Zr2S3Se (space group P3m1) / PBE+D3(BJ) / formation energy from the elements: -1.4 eV/atom
monoclinic Nb<sub>3</sub>ZrC<sub>2</sub> (space group Cm) / GGA-PBE / DOS within ~0.2 eV of E<sub>F</sub>: 0.687 states/eV per atom
L10 FeNi, (001) plane strained biaxially by -1% / EAM (force field) (remark: without LO-TO splitting) / ω<sub>max</sub>(Γ): 504 cm^-1
MnZn3 (space group Pm-3m) / LDA (remark: not the ground state) / DOS within ~0.2 eV of E<sub>F</sub>: 0.547 states/eV per atom / mean magnitude of the group velocity on the Fermi surface: 4.112 10⁵ m/s / near-E<sub>F</sub> spin polarization: 6.11 % / maximum site-projected spin moment: 2.158 Bohr magnetons; vs measured: MnZn3 (α): ordered moment = 2.5 μB (for Mn, neutron diffraction)
rhombohedral CdCuO<sub>2</sub> (space group R3m), +0.5% strain applied along the [0001] axis / MACE-MPA-0 (machine-learned potential) / E(ε) − E(0): 0.137 meV per atom / applied uniaxial stress (σ > 0 for tension): 0.619 GPa
trigonal WZrSe<sub>3</sub>Te (space group P3m1) / rev-vdW-DF2 / atomic volume: 24 Å3/atom
tetragonal NaMgAs (space group P4/nmm), P = 0.5 GPa / GGA-PBEsol / relative volume change: -1.349 %
NaAlTe2 (space group I4/mcm), +3% uniaxial strain along [100] / GGA-PBEsol (remark: doubtful) / reciprocal of the direction-averaged inverse hole effective mass: 0.660 m_0
WTe2, sheet / LDA / electron affinity: 3.7 eV
cubic MnCd (space group Pm-3m) / PET-OMat-S (machine-learned potential) / formation energy from the elements: 0.3 eV/atom
ScTaBi2Cl2 (space group P2/m), at 4 GPa / PBE+D3(BJ) / atomic volume: 22 Å3/atom
trigonal InGaAlAs<sub>3</sub> (space group P3m1) / GFN1-xTB (tight binding) / lowest q = 0 optical phonon frequency ν<sub>opt</sub> (minus sign if imaginary): 13.90 cm^-1